formula & space group & case & method & remark & result \\
\hline
NaN$_{3}$ & C2/m & (100) surface plane, thickness t = 17.7 Å & PBEsol & - & γ$_{surf}$ 0.2 J/m² \\
MgSn$_{2}$Ge$_{3}$O$_{6}$ & - & nanosheet & PBEsol & doubtful & electron affinity 2.8 eV \\
Al$_{3}$BN$_{4}$ & Cmc2$_{1}$ & neutral B vacancy (V$_{B}$), 32-atom supercell, elemental reference states & r2SCAN+D3(BJ) & doubtful: it includes the strain energy of another functional's geometry & E$_{f}$ 7.6 eV \\
ordered W$_{0.5}$Mo$_{0.5}$N & Imm2 & (100) surface plane, thickness t = 8.6 Å & r2SCAN+rVV10 & - & electron work function 4.5 eV \\
Cd2SSe & P3m1 & (11-20) surface, 4.2 Å film & LDA & - & ionisation energy 6.2 eV \\
Ba$_{2}$SrCa$_{15}$ & C2/m & - & r²SCAN & - & ρ 1.932 g/cm^3; nearest-neighbor distance averaged over all atoms 3.964 angstrom; a-axis lattice constant 13.36 angstrom; unit-cell parameter b 12.06 angstrom; c lattice constant 11.36 angstrom; lattice parameter β (conventional cell) 115.2 ° \\
In$_{4}$Al$_{2}$N$_{5}$P & Cm & Ga substituting for Al (Ga$_{Al}$) (site 2 of 2), substitution level 1/4 & LDA & - & average DOS within approximately ±0.4 eV of the Fermi level 0.063 states/eV per atom \\
Sn$_{3}$Se$_{2}$S$_{4}$ & P$\bar{1}$ & - & LDA & - & electron effective mass m* 0.33 m₀ \\
Au$_{3}$AgIn & P3m1 & neutral In-on-Au antisite (In$_{Au}$) (next to 3 Ag, 6 Au and 2 In), 30-atom supercell & r²SCAN & - & mean outward displacement of first-shell atoms from the defect site 0.027 angstrom; maximum host-atom displacement 0.140 angstrom \\
GaB$_{3}$N$_{3}$As & Cm & nanosheet, 2-layer-thick film & PBE+D3(BJ) & - & nearest-neighbor distance averaged over all atoms 1.567 angstrom; vertical height h between the lowest and highest atoms 10.45 angstrom; average interlayer spacing 6.768 angstrom \\
α-ZrSi & Pnma & (100) surface plane, thickness t = 10.4 Å & PET-OMAD-S (machine-learned potential) & - & γ$_{surf}$ 2.4 J/m² \\
Zn2HfGeO6 & R3 & V substituting for Ge, 1 in 4 & PBEsol & - & total magnetic moment per cell 1 μ_B; highest spin moment of any atom 0.954 μ_B \\
MgCdS2 & P3m1 & neutral Mg vacancy, 36-atom cell, from the pure elements & PET-OMat-S (machine-learned potential) & - & E$_{f}$ 5.6 eV \\
Re$_{3}$Se$_{4}$Cl & P$\bar{1}$ & nanosheet, 2-layer-thick film & HSE06@PBE & - & ionisation energy 6.7 eV \\
In$_{2}$GaN$_{2}$As & Imm2 & (010) surface plane, thickness t = 3.7 Å & r²SCAN & - & electron work function 3.6 eV \\
Zr3Si2GeN8 & C2 & - & PET-OMat-S+D3(BJ) (machine-learned potential) & doubtful: the cell and its end members may not have kept one structure & ΔH$_{mix}$ relative to Zr$_{3}$Ge$_{3}$N$_{8}$ (C2) and Zr$_{3}$Si$_{3}$N$_{8}$ (C2) -36.60 meV per atom \\